## As$_{2}$Se$_{3}$ (space group C2/m, #12), Ca on the As site (CaAs), on the 4i site with 6 Se neighbours at a mean 2.68 Å
DD-RSH-CAM results
distance between Ca and its nearest neighbor Se in the -1 charge state: 2.85 Å
off-center displacement of Ca (charge state -1): 0.19 Å

## Rh (space group Fm-3m), cleavage through a sheet of Cu on Rh sites in the (111) plane, 4.0 Cu per nm² or 1 per 4 primitive cells of the plane, neutral cell, cut between atomic planes 2.19 Å apart
RPBE on rescaled r²SCAN geometries results
remark: not checked against measurements; may be of another magnetic state
change in unrelaxed cleavage energy per Cu atom with respect to the pristine crystal: -0.32 eV
peak cohesive stress in unrelaxed cleavage, approximated by the stress at r2SCAN's peak-stress opening: 27.6 GPa
relative change in maximum cleavage stress with respect to the pristine crystal, estimated at the separation where the r²SCAN traction peaks: -7.3 %